Crystal, Space group, Theory, Result
V3SiC, Cmcm, r2SCAN, mean linear expansion coefficient α at 1000 K 9.0 ×10⁻⁶ K⁻¹
CaAl2Si2, P-3m1, r2SCAN, mean linear expansion coefficient α at 100 K 5.2 ×10⁻⁶ K⁻¹; mean linear expansion coefficient α at 200 K 9.3 ×10⁻⁶ K⁻¹; mean linear expansion coefficient α at room temperature 10.8 ×10⁻⁶ K⁻¹; mean linear expansion coefficient α at 400 K 11.3 ×10⁻⁶ K⁻¹; mean linear expansion coefficient α at 500 K 11.6 ×10⁻⁶ K⁻¹; mean linear expansion coefficient α at 700 K 11.9 ×10⁻⁶ K⁻¹
orthorhombic S1 Sc3, Cmcm, r2SCAN, mean linear expansion coefficient α at 100 K 7.1 ×10⁻⁶ K⁻¹; mean linear expansion coefficient α at 200 K 11.2 ×10⁻⁶ K⁻¹; mean linear expansion coefficient α at room temperature 12.4 ×10⁻⁶ K⁻¹; mean linear expansion coefficient α at 400 K 12.8 ×10⁻⁶ K⁻¹; mean linear expansion coefficient α at 500 K 13.1 ×10⁻⁶ K⁻¹; mean linear expansion coefficient α at 700 K 13.3 ×10⁻⁶ K⁻¹
hexagonal Al1 Ba1 Ge1, P-6m2, r2SCAN, mean linear expansion coefficient α at 100 K 15.8 ×10⁻⁶ K⁻¹; mean linear expansion coefficient α at 200 K 18.5 ×10⁻⁶ K⁻¹; mean linear expansion coefficient α at room temperature 19.3 ×10⁻⁶ K⁻¹; mean linear expansion coefficient α at 400 K 19.6 ×10⁻⁶ K⁻¹
monoclinic Al3 Si2 Y2, C2/m, r2SCAN, mean linear expansion coefficient α at 100 K 6.6 ×10⁻⁶ K⁻¹; mean linear expansion coefficient α at 200 K 10.9 ×10⁻⁶ K⁻¹; mean linear expansion coefficient α at room temperature 12.2 ×10⁻⁶ K⁻¹; mean linear expansion coefficient α at 400 K 12.7 ×10⁻⁶ K⁻¹; mean linear expansion coefficient α at 500 K 13.0 ×10⁻⁶ K⁻¹; mean linear expansion coefficient α at 700 K 13.2 ×10⁻⁶ K⁻¹
TiTaO4, I41md, r2SCAN+U, mean linear expansion coefficient α at 1300 K 4.9 ×10⁻⁶ K⁻¹
tetragonal Co1 In5 La1, P4/mmm, r2SCAN, mean linear expansion coefficient α at 100 K 14.4 ×10⁻⁶ K⁻¹; mean linear expansion coefficient α at 200 K 17.1 ×10⁻⁶ K⁻¹; mean linear expansion coefficient α at room temperature 17.7 ×10⁻⁶ K⁻¹; mean linear expansion coefficient α at 400 K 18.0 ×10⁻⁶ K⁻¹; mean linear expansion coefficient α at 500 K 18.2 ×10⁻⁶ K⁻¹; mean linear expansion coefficient α at 700 K 18.5 ×10⁻⁶ K⁻¹
cubic Cd7 Hg1 Te8, F-43m, r2SCAN+rVV10, mean linear expansion coefficient α at 1000 K 4.9 ×10⁻⁶ K⁻¹; mean linear expansion coefficient α at 1300 K 4.9 ×10⁻⁶ K⁻¹
InGa7As8, F-43m, r2SCAN, mean linear expansion coefficient α at 1000 K 7.2 ×10⁻⁶ K⁻¹; mean linear expansion coefficient α at 1300 K 7.2 ×10⁻⁶ K⁻¹
orthorhombic Mn1 O5 Te2, Pbcn, r2SCAN+U, mean linear expansion coefficient α at 100 K 4.6 ×10⁻⁶ K⁻¹; mean linear expansion coefficient α at 200 K 7.3 ×10⁻⁶ K⁻¹; mean linear expansion coefficient α at room temperature 8.4 ×10⁻⁶ K⁻¹; mean linear expansion coefficient α at 400 K 8.9 ×10⁻⁶ K⁻¹; mean linear expansion coefficient α at 500 K 9.2 ×10⁻⁶ K⁻¹; mean linear expansion coefficient α at 700 K 9.5 ×10⁻⁶ K⁻¹
BaGe4O9, P321, r2SCAN, mean linear expansion coefficient α at 100 K 2.6 ×10⁻⁶ K⁻¹; mean linear expansion coefficient α at 200 K 4.1 ×10⁻⁶ K⁻¹; mean linear expansion coefficient α at room temperature 5.2 ×10⁻⁶ K⁻¹; mean linear expansion coefficient α at 400 K 5.9 ×10⁻⁶ K⁻¹; mean linear expansion coefficient α at 500 K 6.3 ×10⁻⁶ K⁻¹; mean linear expansion coefficient α at 700 K 6.7 ×10⁻⁶ K⁻¹
cubic N8 Ti7 Zr1, Fm-3m, r2SCAN, mean linear expansion coefficient α at 1000 K 10.1 ×10⁻⁶ K⁻¹; mean linear expansion coefficient α at 1300 K 10.3 ×10⁻⁶ K⁻¹
rhombohedral Ni9 Ti2 Zr1, R-3m, r2SCAN, mean linear expansion coefficient α at 100 K 5.5 ×10⁻⁶ K⁻¹; mean linear expansion coefficient α at 200 K 9.0 ×10⁻⁶ K⁻¹; mean linear expansion coefficient α at room temperature 10.0 ×10⁻⁶ K⁻¹; mean linear expansion coefficient α at 400 K 10.4 ×10⁻⁶ K⁻¹; mean linear expansion coefficient α at 500 K 10.6 ×10⁻⁶ K⁻¹; mean linear expansion coefficient α at 700 K 10.8 ×10⁻⁶ K⁻¹
tetragonal Nb5 P4 Pd4, I4/m, r2SCAN, mean linear expansion coefficient α at 100 K 5.4 ×10⁻⁶ K⁻¹; mean linear expansion coefficient α at 200 K 7.9 ×10⁻⁶ K⁻¹; mean linear expansion coefficient α at room temperature 8.7 ×10⁻⁶ K⁻¹; mean linear expansion coefficient α at 400 K 9.0 ×10⁻⁶ K⁻¹; mean linear expansion coefficient α at 500 K 9.2 ×10⁻⁶ K⁻¹; mean linear expansion coefficient α at 700 K 9.4 ×10⁻⁶ K⁻¹
tetragonal B24 C1 Mg2, P-4n2, r2SCAN, mean linear expansion coefficient α at 1000 K 8.1 ×10⁻⁶ K⁻¹; mean linear expansion coefficient α at 1300 K 8.4 ×10⁻⁶ K⁻¹
tetragonal iron(II) selenide, -, r2SCAN+rVV10, mean linear expansion coefficient α at 100 K 10.6 ×10⁻⁶ K⁻¹; mean linear expansion coefficient α at 200 K 13.6 ×10⁻⁶ K⁻¹; mean linear expansion coefficient α at room temperature 14.5 ×10⁻⁶ K⁻¹; mean linear expansion coefficient α at 400 K 14.8 ×10⁻⁶ K⁻¹; mean linear expansion coefficient α at 500 K 15.0 ×10⁻⁶ K⁻¹; mean linear expansion coefficient α at 700 K 15.1 ×10⁻⁶ K⁻¹